Calculated properties

| crystal | case | method | remark | ¹¹⁵In isotropic hyperfine constant [MHz] | ¹¹⁵In anisotropic HF coupling A_aniso (A∥ = A_iso + 2A_aniso) [MHz] |
|---|---|---|---|---|---|
| bixbyite diindium trioxide | indium–oxygen divacancy, charge 0, spin 1/2, on the In site with 6 O at a mean 2.19 Å, about C1 symmetry, nucleus: In with 6 O at 2.11 to 2.22 Å, 4.66 Å from the atom with the most spin | hybrid DFT (HSE06) | this charge is never the stable one; the isotropic part lacks core polarization | -11.8 | 0.50 |